First-principles data

ωB97M-V//r2SCAN+rVV10 run on hydroxylated α-cristobalite SiO2(101) with 4.9 single silanols per nm², reaction O-Hf(NEt2)3* → O-Hf(NEt2)(NEtCHMe)* + HNEt2 (hydrogen transfer between ligands; following O-H* + Hf(NEt2)4 → O-Hf(NEt2)3* + HNEt2; the grafted Hf is bonded to one O and one OH of the surface), slab model with a 1.63 nm² lateral cell (remark: not checked against measurements) finished: Ea = 1.70 eV